Computed values

Compound	Case	Method	Remark	Result
bare, distorted (100) surface of cubic TaN	Si atom (bonded to 3 H and N) of intact adsorbed trisilylamine, adsorbed at an areal density of 0.65/nm²	PBEsol ΔSCF on r²SCAN+rVV10 geometries	not checked against measurements; the thin slab distorts; the surface is metastable, as it has a lower form; the slab is probably too thin, so it may be 0.4 eV off; at best metastable, as a reacted form is lower; a bond of the surface opens	Si 2p3/2 CLS (reference: Si bonded to 3 H and N in SiH3(NSi2H6) gas, WF of the adsorbate-free surface added) -2.17 eV
aqueous cleavage of the Si-H bond of SiH2(CH3)-H (a cluster model of hydrogen-rich SiC or SiCO) by HF	3 extra explicit H2O, [etchant] = 1 M, direct route, no adduct	LC-ωPBE-D3(BJ)/SMD//B3LYP-D4	this method missed its lab check	Gibbs free energy of association of the separated reactants into the reactant complex at 25 °C 25.4 kJ/mol; G(TS) − ΣG(isolated reactants) at 25 °C for Si–F formation and Si–H scission with transfer of 4 H 97.9 kJ/mol; ΔG of the product complex vs. separated reactants (25 °C) -51.2 kJ/mol
pristine Si(001)(2×1)	band of the Ge-H stretch of GeH2 bonded to C and Si (the lower in wavenumber of 2 such; one mode per cell) at the reacting site after the step GeH3CH3(g) → GeH2CH3* + H* (at the two atoms of one dimer (bare Si and bare Si)), slab model with a cell area of 2.4 nm²	rev-vdW-DF2	the product may have lower forms	ν̃_harm 2001 cm^-1
second transition state (TS2) on the pathway in which OH⁻ attacks SiF3-OSiH3 (a cluster representing SiO2) in water and breaks its Si–O bond	no further explicit waters, etchant at 1 mol/L, associative path; at this point: Si-O breaks and H transfer	B3LYP-D4/C-PCM	-	Si–O(leaving group) distance 2.558 Å; imag. freq. (abs. value) 206 cm^-1